Simulation summary

Ba2AlTaO6 [Fm-3m] was studied in HLE17 (remark: doubtful), where its average electron effective mass equals 1.25 m0. Be2 P2 Sr1 [I4/mmm] was studied in r²SCAN, where its mh* (harmonic average over directions) equals 0.250 m0. CaMgGe [F-43m] was studied in GGA-PBEsol, where its calculated minimum direct energy gap equals 1.134 eV. Within HSE03, Cu2SnS2Se [Cmc21] is found to have a calculated bandgap energy of 0.44 eV. Within LDA, kesterite Ag2ZnSnTe4 (+2.25% (001) biaxial strain, out-of-plane dimension fixed) is found to have a lowest Γ-point phonon frequency excluding acoustic modes (imaginary reported as negative) of 36.71 1/cm. Within GGA-PBEsol, In2 N5 Sc2 Y1 [I4/mmm] is found to have an elastic stiffness c13 of 112.7 GPa, an elastic stiffness c33 of 321.5 GPa, an elastic stiffness c44 of 123.0 GPa, a VRH Poisson's ratio of 0.232, a polycrystalline longitudinal elastic wave velocity vl of 7.325 km s⁻¹ and a transverse sound velocity vt of the polycrystalline aggregate of 4.325 km s⁻¹. ordered Ba0.75Ca0.25 [Fm-3m] (in the Ba3Sr lattice) was studied in WC (remark: doubtful), where its ⟨vF⟩ equals 1.927 10⁵ m/s. Co1 Ni2 Ru1 [I4/mmm] was studied in HSE, where its calculated bandgap energy equals 0.00 eV.